## NiAs-type TiS
derived from ABINIT (r²SCAN) and from the RPA on formation and cohesion (on PBE's orbitals) results
correction by the RPA to the formation energy: 0.04 eV per atom